DFT results

formula & space group & case & method & remark & result \\
\hline
BaPbAu$_2$As$_2$ & P-3m1, #164 & +1.6% biaxial strain in the (11-20) plane & r²SCAN & - & lattice constant a 4.529 Å; lattice parameter c 8.906 Å; crystallographic density D$_x$ 9.460 g/cc; average nearest-neighbor distance 2.845 Å; smallest first-neighbour distance of gold 2.603 Å; maximum distance from Au to its first-shell neighbors 2.612 Å \\
BaY$_2$Se$_3$ & P-3m1, #164 & P-3m1 order & PBEsol & - & volume per atom 26 Å³ per atom \\
Y$_6$Ru$_4$ZnCd & P4/mmm, #123 & -0.75% uniaxial strain along [001] & PET-MAD-S 1.6 (machine-learned potential) & - & energy relative to the unstrained structure 0.292 meV/atom; σ$_{uniaxial}$ (tensile > 0) -0.622 GPa \\
Ru$_2$Co$_4$Ag & R3m, #160 & - & r²SCAN & doubtful: it includes the strain energy of another functional's geometry & formation energy 0.3 eV per atom \\